DFT results

r2SCAN meta-GGA predicts that BaSrZnAs₂ (No. 36) has a ΔHf of -1.17 eV per atom. HISS predicts that Pd₂InTi (No. 123) has a theoretical band-gap energy of 0.00 eV.